Simulation summary

compound  symmetry  case  functional  remark  result
SnGe7Te8  R3m  Sn vacancy  r²SCAN+rVV10 with HSE06 band edges  Its formation energy is below zero at every Fermi level, so either the crystal takes up this defect in bulk, or a competing phase that would limit it isn't listed  (0/1-) CTL above the VBM 0.00 eV; (0/1-) CTL below the CBM 0.55 eV; (1-/2-) CTL above the VBM 0.00 eV; (1-/2-) CTL below the CBM 0.55 eV
rutile SnO2  P42/mnm  Nb on Sn's site, in the growth that favours it most  r²SCAN with HSE06 band edges  further charges may be stable  E_form (EF at midgap) -1.18 eV
Fe4Rh  I4/m  -  r²SCAN + SOC  -  magnetic anisotropy constant K 0.17 MJ/m³; magnetocrystalline anisotropy energy 0.017 meV per magnetic atom; magnetocrystalline anisotropy field μ₀H_A 0.19 T; magnetic hardness parameter κ 0.20; upper bound on (BH)_max 318 kJ/m³
Ti₄ZnAl₄  I4/mmm, tetragonal  -  DFT (r2SCAN)  -  number of electrons outside the atoms per formula unit 0.15
NaLa2(CO3)3F  P-6m2  at 300 K  DFT (r2SCAN)  -  heat-capacity-weighted relative anharmonic linewidth (% of phonon frequency) 2.8
HgRh2Se4  Fd-3m  interstitial Rh  hybrid DFT (HSE06)  -  (1+/0) CTL above the VBM 0.94 eV; (1+/0) CTL below the CBM 0.01 eV
double perovskite Sr₂CuOsO₆  -  -  r²SCAN+U  -  electric field gradient (EFG) Vzz at osmium nuclei -11.0 ×10²¹ V/m²; EFG asymmetry (Os) 0.00; magnitude of e²qQ/h at the Os site 228 MHz; highest nuclear quadrupole resonance frequency of osmium 114 MHz
NiAuAl  I4mm, tetragonal  -  DFT (r2SCAN)  -  electric field gradient (EFG) Vzz at gold nuclei -13.0 ×10²¹ V/m²; EFG asymmetry (Au) 0.00
SrCa2LaCo  P4/mmm  -  DFT (r2SCAN)  -  number of electrons outside the atoms per formula unit 0.24
Sc₂FeAl₄Si₂  I4/mmm, tetragonal  -  r²SCAN + SOC  -  orbital magnetic moment of iron with spins along [110] 0.030 μ_B; orbital magnetic moment of iron with spins along [1 1̄ 0] 0.029 μ_B
SrInAs  Pnma, orthorhombic  n-type carriers  r²SCAN + SOC  The undoped crystal's own electrons and holes change the coefficient by 10 μV/K or more up to 10²⁰ per cm³ at 300 K, up to 10²¹ at 600 K and up to 10²¹ at 900 K, and the second set's often at heavier doping and lower temperature too. Those values hang on the overlap, and on giving electrons and holes the same relaxation time. r2SCAN can close a real gap. HSE06 gives these bands no gap  thermoelectric power (TEP) at 600 K with doping of 1e+19 per cubic centimetre -7 μV K⁻¹
Ca₂AuP  Amm2, orthorhombic  197Au Mössbauer spectrum  DFT (r2SCAN)  -  QS(Au) 4.88 mm/s; electric field gradient (EFG) Vzz at gold nuclei 45.7 ×10²¹ V/m²; EFG asymmetry (Au) 0.22